crystal & symmetry & case & functional & result \\
\hline
tetragonal Ni6 Ti1 Zn1 & P4/mmm & point defect V$_{Zn}^{0}$, 32-atom cell & TM & electronic DOS in a window of about ±0.4 eV centered on the Fermi energy 0.815 states/eV per atom; spin polarisation of the electronic states near the Fermi level -39.01 %; total magnetization of the cell 6.338 μB; highest spin moment of any atom 0.366 μB \\
tetragonal Ge3 Ti4 V1 & I4/mcm & - & DFT (LDA) & electronic DOS in a window of about ±0.4 eV centered on the Fermi energy 0.905 states/eV per atom \\